Computed values

Within r²SCAN+rVV10 with independent particles and G0W0's gap, S4Sc2Zn (No. 227) (gap: G0W0, wavelength: 589, thickness: 500) is found to have a polarization anisotropy of the absorption onset of 0.00 eV, an α at λ = 589 nm of 0.46 per μm, a theoretical maximum solar cell efficiency for a film 500 nm thick of 9.3 % and a high-frequency dielectric constant ε_∞ in the independent-particle approximation of 6.08.
AlCs2S4Sc (No. 15) (gap: HSE06, wavelength: 589, thickness: 500) was studied in r²SCAN with independent particles and HSE06's gap, where its polarization anisotropy of the absorption onset equals 0.07 eV, its α at λ = 589 nm equals 0.00 per μm, its theoretical maximum solar cell efficiency for a film 500 nm thick equals 0.0 %, its high-frequency dielectric constant ε_∞ in the independent-particle approximation equals 3.87 and its Abbe number equals 20.2.
BaF5Lu (No. 125) (gap: HSE06, wavelength: 589, thickness: 500) was studied in r²SCAN with independent particles and HSE06's gap, where its polarization anisotropy of the absorption onset equals 0.34 eV, its α at λ = 589 nm equals 0.00 per μm, its high-frequency dielectric constant ε_∞ in the independent-particle approximation equals 2.53 and its Abbe number equals 98.8.
Within r²SCAN+U with independent particles and r²SCAN+U's gap, KNiO2 (No. 12) (gap: own, wavelength: 589, thickness: 500) is found to have a polarization anisotropy of the absorption onset of 0.08 eV, an α at λ = 589 nm of 1.47 per μm, a theoretical maximum solar cell efficiency for a film 500 nm thick of 21.9 % and a high-frequency dielectric constant ε_∞ in the independent-particle approximation of 6.08.